formula & symmetry & functional & remark & V/N [Å³ per atom] \\
\hline
Rb2LiIrH6 & P-3m1 & HSE06 & - & 15.4 \\
La6CuAuAl6Si4 & P-62m & PET-OMat-S (machine-learned potential) & - & 22.4 \\
ordered Ga0.75Al0.25P0.25Sb0.75 & P3m1, #156 & PBEsol & - & 26.3 \\
ScTiNi4Al2 & Amm2 & SevenNet-0 (machine-learned potential) & - & 14.0 \\
LaYAl2O6 & Imm2 & r²SCAN & - & 10.5 \\
SrCuO4 & P-1, #2 & MACE-MPA-0 (machine-learned potential) & doubtful: it relaxed to a cell whose proportions differ from the given one's by over 8% & 14.1 \\
MgPdAuZn5 & C2/m & PET-MAD-S 1.6 (machine-learned potential) & - & 15.5 \\
Zr3FeCu & C2/m, #12 & PBEsol & - & 17.8 \\
Al3InSbTe3 & Immm, #71 & r²SCAN & - & 25.8 \\
Mg6STe3Se2 & C2/m, #12 & r²SCAN & - & 22.9 \\
Y2Pt4InGa & P-3m1 & r²SCAN+D3(BJ) & - & 19.2 \\
Ag8Cu & P-1, #2 & PBEsol & - & 16.1 \\